Computed values

| Compound | Symmetry | System | Theory | Remark | Result |
|---|---|---|---|---|---|
| 4H-SiC | - | (C(Si)–H(i)) defect complex, 4H polytype, charge +1, Cs symmetry, local vibrational mode: the highest of 6, mainly a stretch of C-H | r2SCAN | - | fractional contribution of the defect's hydrogen atom to the kinetic energy of the mode 0.93; kinetic energy fraction of the mode localized on a C neighbor at 1.09 Å from the defect H 0.07; angle of the mode eigenvector to the crystallographic c axis at the defect's hydrogen atom 71 deg |
| iPrOH adsorbed on a free sheet of graphene | - | coverage 0.77 per nm², intact | r2SCAN+rVV10 | - | sum of the net atomic Bader charges over the adsorbate 0.00 e; ΔΦ_ads -0.25 eV |
| a-InGaZnO (In:Ga:Zn = 5:1:6) | - | Zn atom (bonded to 4 O; 2.87 Å from the defect) at an O vacancy holding two H (charge +2; as one H on metal and a hydroxyl; the missing O was bonded to 1 In, 1 Ga and 1 Zn; nearest metals Zn at 1.7 Å, Ga at 2.0 Å, In at 2.8 Å, Zn at 3.3 Å and Zn at 3.3 Å) | LAK on r2SCAN geometries | such values missed their lab check; a learned potential made the glass | QCC C_Q for Zn-67 30.4 MHz |
| In-Zn-O in the amorphous phase (In:Zn at. ratio 1:1) | - | Zn atom (bonded to 3 O; to 4 O without the defect; 1.73 Å from the defect) at an O vacancy (charge 0; the missing O was bonded to 1 In and 3 Zn; nearest metals In at 1.7 Å, Zn at 1.7 Å, Zn at 1.7 Å, Zn at 2.6 Å and Zn at 3.3 Å) | r2SCAN | not checked against measurements; a learned potential made the glass; with the core hole its sign may differ | Zn 1s binding energy shift in the initial-state approximation, relative to the Zn mean in the pristine film 0.97 eV; defect-induced initial-state shift in the Zn 1s binding energy of the same atom 1.08 eV |
| TiN(111) covered by a complete O layer continuing the N sublattice, with H on one third of the O atoms | - | full inhibitor layer of bis(dimethylamino)dimethylsilane (bound by SiMe2(NMe2)2 + H* → SiC4H12N* + C2H7N), 1.62 nm² cell, 1.8 molecules per nm² | optB88-vdW//r2SCAN+rVV10 | r2SCAN+rVV10 missed its lab check on layers' densities and losses; sensitive to the site; some protons have moved; this layer may not form | mean ΔE_rxn per molecule -1.35 eV; re-adsorption reaction energy of the least strongly bound molecule -0.76 eV |
| a-InGaZnO (In:Ga:Zn = 1:3:2) | - | O atom (neighbours Ga at 1.85 Å (which has 3 O), Zn at 2.01 Å (4 O), In at 2.05 Å (4 O); 2.82 Å from the defect) at an O vacancy holding one H (charge 0; as H on metal; the missing O was bonded to 2 Ga and 1 Zn; nearest metals Ga at 1.7 Å, Zn at 2.0 Å, Ga at 2.8 Å, Ga at 3.3 Å and Ga at 3.3 Å) | HSE06 on r2SCAN geometries | a learned potential made the glass; it may ionize in a larger cell; this form is never the stable one in HSE06 | site-projected s spin magnetisation (PAW sphere) 0.009 electrons; np↑ − np↓ within the atomic PAW sphere 0.107 electrons |
| ordered Ge0.25Si0.75 | P-4m2 | point defect Pb(Si), an ordered alloy, on the 2g site with 2 Si + 2 Ge neighbours at a mean 2.38 Å, with the pure elements as reservoirs | r2SCAN with HSE06 band edges | not checked against measurements | midgap formation energy 1.18 eV; ground-state defect charge for EF − EV = Eg/2 0.00 e |
| bare (110) face of NiAl | - | Cl atom (in Cl4W; bonded to W, and to Al of the surface; one of 4 alike) of reacted WCl6 (split into Cl4W (on Al and Ni) and 2 × Cl (on Al and Ni)), coverage 1.08 per nm² | PBEsol ΔSCF on r2SCAN+rVV10 geometries | not checked against measurements; other products may be lower | Cl 2p3/2 core-level shift (CLS) from Cl bound to W in gas-phase WCl6 after conversion to the vacuum scale by adding the adsorbate-free surface's work function -1.95 eV |
| gaseous RuHCl2 | - | - | PBE0-D3(BJ) | - | ΔE(BS doublet − quartet) 57.3 kJ/mol |
| aqueous cleavage of the Si-O bond of Si(CH(CH3)2)(OH)2-OSiH3 (a cluster model of a low-k film or a silane's monolayer) by acid hydrolysis with H3O⁺ | - | 3 further explicit waters, etchant at 1 mol/L, associative path | ωB97M-V/C-PCM//B3LYP-D4 | this method missed its lab check; in ωB97M-V/SMD it lies below a neighboring minimum, so is no barrier from that side; probably too high, as the hydronium must stay beside the bond | ΔG(separated reactants → TS1) for Si-O formation with 2 H transfers at 25 °C 97.1 kJ/mol; Gibbs free energy of TS2 (Si–O bond cleavage with H transfer) relative to the separated reactants at 25 °C 91.2 kJ/mol |
| alpha-quartz SiO2 | P3_221 | point defect F(i), in its lowest form at each charge | DD-r2SCAN | not checked against measurements | relaxation volume of the defect with charge -1, electron chemical potential at the VBM 25.2 Å^3; relaxation volume in charge state -1 with the Fermi level at the conduction band minimum 4.5 Å^3; strain derivative of the defect formation energy, dE_f/dε, for biaxial tension in the (001) plane, q = -1, EF at the VBM -105 meV/%; minimum ∂E_form/∂ε over orientations, uniaxial tension along [100] with lateral relaxation, charge state -1, Fermi level at Ev -88 meV/%; strain coefficient of the formation energy (tension positive) for uniaxial loading along [100] with free lateral relaxation, most positive over orientations, charge -1, Fermi level at EV -22 meV/% |
| B33 ZrNi | - | r2SCAN structure, axes a < c < b | r2SCAN + spin-orbit coupling | the lattice has imaginary phonons at 295 K in one or more functionals | ⟨vF⟩ 4.41 ×10⁵ m/s |
| Ge–In pair (neutral atoms, isolated) | - | lowest electronic state found, positive if the In end is positive | scalar-relativistic r2SCAN | - | permanent dipole moment (PDM) at R = 1.4 Å 0.57 D; permanent dipole moment (PDM) at R = 1.5 Å 0.78 D; permanent dipole moment (PDM) at R = 1.6 Å 0.98 D; permanent dipole moment (PDM) at R = 1.8 Å 1.34 D; permanent dipole moment (PDM) at R = 2 Å 0.58 D; permanent dipole moment (PDM) at R = 2.2 Å 0.85 D |
| homogeneous gas reaction VOCl3 + CH3OH → V(CH3O)(OH)Cl3 (addition route) | - | - | transition-state theory with Eckart tunneling on PW6B95-D3(BJ)//ωB97X-D3(BJ) | not checked against measurements; may be far slower at low pressure | log10 k at 100 °C (high-pressure limit, k in cm³ molecule⁻¹ s⁻¹) -29.8; log10 k at 200 °C (high-pressure limit, k in cm³ molecule⁻¹ s⁻¹) -26.7; log10 k at 300 °C (high-pressure limit, k in cm³ molecule⁻¹ s⁻¹) -24.5; log10 k at 400 °C (high-pressure limit, k in cm³ molecule⁻¹ s⁻¹) -23.0 |
| ZrO2 with the monoclinic P21/c crystal structure | - | clamped to the polar phase's (001) plane at +1% biaxial strain, in its own lowest orientation | HSE06 on r2SCAN+rVV10 geometries | not checked against measurements | offset of the highest occupied level from that of the polar Pca2_1 film, aligned at the anions -0.06 eV; conduction-band offset relative to the polar Pca21 film (anion-aligned) -0.32 eV |
| the aqueous oxidation of the Si-Si bond of SiF3-SiH3 (a cluster model of silicon) by peracetic acid | - | 3 further explicit waters, etchant at 1 mol/L, multistep oxidation | LC-ωPBE-D3(BJ)/SMD//B3LYP-D4 | this method missed its lab check | Gibbs free energy barrier at 25 °C (largest rise from the reactants or any preceding minimum) 71.8 kJ/mol; log10 of the pseudo-first-order Eyring rate constant per bond in s⁻¹ at 25 °C and 1 mol/L etchant 0.2 |
| InGaZnO4 | P2/m | (Ga(Zn)–Zn(Ga)) defect complex, Ga and Zn ordered in rows, charge +1, spin 1/2, about C1 symmetry, nucleus: O with 1 Ga at 1.95 Å and 2 Zn at 2.04 to 2.07 Å, with the most spin | r2SCAN on HSE06 geometries | in a test radical the isotropic part was over 25% off the all-electron value | isotropic part of the ¹⁷O hyperfine tensor -70.8 MHz; uniaxial hyperfine constant b of the oxygen-17 nucleus (A∥ = a + 2b) -77.4 MHz |
| the aqueous reaction Si(OH)3(CH2CH3) + H2O → CH3(CH3) + Si(OH)4 | - | undissociated molecules at 1 mol/L in pure water, no explicit solvent | r2SCAN-D4/SMD//B3LYP-D4 | checked against only a few measurements | reaction Gibbs energy ΔrG at 25 °C -111.6 kJ/mol |
| Pca2_1 ZrO2(111) ferroelectric capacitor with Mo(111) electrodes under short-circuit boundary conditions | - | 6 cation planes thick, bcc Mo strained to fit the film, abrupt single-domain model, polarization counted from cubic fluorite | r2SCAN+rVV10 | not checked against measurements | minimum principal strain of the electrode matched to the film (tensile positive) -6.8 %; highest eigenvalue of the in-plane strain tensor of the electrode matched to the film (tension positive) -4.3 % |
| monoclinic HfO2 | P21/c | Re on Hf's site, net spin 3 μB at charge -2 and 2 μB at charge -3, in a metastable form at charge -3 | r2SCAN + one-dimensional multiphonon theory with HSE06 coupling | one charge is never the lowest (negative U); the spin is unsure; one charge would lose its carrier to a band; depends on where the coupling is taken; such values missed their lab check badly, and real capture can be far faster | direct multiphonon electron capture cross-section at 300 K, charge state -2 1.2e-23 cm² |
| near-interface Mg_Zn plus H in an a-Al2O3/a-InGaZn4O7 stack | - | 2.4 Å into the amorphous InGaZn4O7 from interface 1 | HISS | one site in one model; shallow levels aren't counted | q for E_VBM ≤ EF ≤ E_CBM in a-InGaZn4O7 1 e |
| bare tungsten(110) | - | reaction SiMe2(nOct)(NMe2) → C12H28NSi* + H* (by C-H scission; SiMe2(nOct)(NMe2) = (dimethylamino)dimethyl(octyl)silane), 1.48 nm² cell | r2SCAN+rVV10 | crowded by its periodic images | dTS(C–H) of the bond cleaved in the reaction 1.40 Å; minimum possible magnitude of the transition state's imaginary frequency 965 cm⁻¹; zero-point energy difference between the transition state and the separated reactants -0.21 eV |
| OH-terminated amorphous Al2O3 (7.2 OH nm⁻²) | - | surface Al atom (bonded to 4 O, and to F of the adsorbate; 2.4 Å below the adsorbate-free surface's top heavy atom) beside intact adsorbed MoF6, coverage 0.90 per nm² | HSE06 ΔSCF on r2SCAN+rVV10 geometries | its lab check passed, but had no case like this; one small patch, and a learned potential made the glass; the surface is metastable, as it has a lower form; includes a rearrangement of the slab; at best metastable, as a reacted form is lower; a bond of the surface opens | ΔBE(Al 2p3/2) vs. the substrate peak 1.04 eV |
| interstitial N at the coincidence interface of NiAl(110) with Ta-terminated WC-type TaN(0001) | - | one solute atom per 1.51 nm², matched at 13:20 surface cells, rotated by 16.1°, TaN strained by 1.5% and -0.6% | PBEsol | the same calculation in r2SCAN missed its lab check; an idealized interface, with no sites tried inside the TaN; the conductor would break within itself first | solute-induced change in the work of separation per solute atom in the Rice-Wang model, solute on the TaN side after fracture (negative = embrittling) -1.29 eV |
| CH4 adsorbed on Si-terminated PtSi(011) (axes b < a < c) | - | - | rev-vdW-DF2 | this method missed its lab check | surface binding energy of the adsorbate, Eb (negative if bound) -0.14 eV |
| reaction Ir(C2H4)2(Cp)* → Ir(C2H4)(Cp)* + C2H4* on Ir(211) | - | - | rev-vdW-DF2 | it probably has a faster way to split | Ir-C separation at the saddle point for the dissociating bond 2.53 Å; ν‡ (magnitude of the imaginary frequency, fixed slab) 73 cm⁻¹; Bader charge on the adsorbate in the transition state (net) 0.11 e; zero-point vibrational energy correction to the forward reaction barrier 0.02 eV |
| Σ9 (110) twist grain boundary in bcc Nb | - | - | RPBE | not checked against measurements; the cut leaves faces that lie above the crystal's plain ones | W_sep (work of separation) 3.70 J/m^2 |
| SiH2I2 adsorbed on the clean β-Ga2O3(010) surface | - | coverage 0.73 per nm², reacted: split into SiH2 (on O) and 2 × I (on Ga), 2 I-Si bonds opened | r2SCAN+rVV10 | not checked against measurements; the surface is metastable, as it has a lower form; other products may be lower | energy change on reactive adsorption of the gas-phase molecule (negative if exothermic) -5.10 eV |
| SiCl3(CH2CH2CH3)···Si(O)(OSiH3)3 reactant complex on the gas-phase pathway to SiCl3(CH2CHCH3) + Si(OH)(OSiH3)3 | - | doublet; second reactant: a molecular model of a non-bridging oxygen, which is an Si-O radical; surface modeled: silica | r2SCAN-D4//ωB97X-D3(BJ) | not checked against measurements | H − H(separated reactants) at 298 K -24.8 kJ/mol |
| aqueous ligand substitution [TaO(OH)3(H2O)2] + CH2O2 → [Ta(CHO2)(OH)4(H2O)] + H2O | - | ligand, in any protonation state: formate | DLPNO-CCSD(T)/CBS//B3LYP-D4 plus ωB97M-V/SMD solvation with no outer waters | not checked against measurements, and ωB97M-V/SMD's mean absolute error on binding constants is 8.1 log units | log K at 25 °C 0.2 |
| Ge:Hf0.5Zr0.5O2 in the antipolar Pbca phase, 6.25 cation% Ge | - | clamped to the polar phase's (111) plane at +3% biaxial strain, in its own lowest orientation, one quasi-random Hf15Zr15Ge2O64 cell | LDA | not checked against measurements | energy difference ΔE w.r.t. the monoclinic (m) film 67.5 meV per formula unit |
| gaseous BH(OMe) | - | name: hydrido(methoxo)boron | binary-encounter-Bethe (BEB) theory on Hartree-Fock orbitals with an ωB97M-V threshold | not checked against measurements | total electron-impact ionization cross section at 50 eV 5.97 Å²; total electron-impact ionization cross section at 70 eV 6.43 Å²; total electron-impact ionization cross section at 100 eV 6.35 Å²; total electron-impact ionization cross section at 200 eV 5.14 Å²; total electron-impact ionization cross section at 500 eV 3.07 Å²; total electron-impact ionization cross section at 1000 eV 1.87 Å² |